Calculated properties

bare W(110), reaction MoO2(acac)2 → MoO(acac)2* + O* (MoO2(acac)2 = bis(acetylacetonato)dioxomolybdenum), 1.48 nm² cell by r2SCAN+rVV10 (remark: this method missed its lab check on barriers; a higher saddle may lie on the way; other bonds change too; the saddle may be that of another motion) => transition-state energy relative to the separated reactants -6.26 eV, largest step barrier relative to a minimum on the path 0.12 eV